| Formula | Space group | Functional | Theoretical band gap [eV] |
|---|---|---|---|
| Fe2 Ge2 Ni1 | No. 51 | HSE06 hybrid DFT | 0.00 |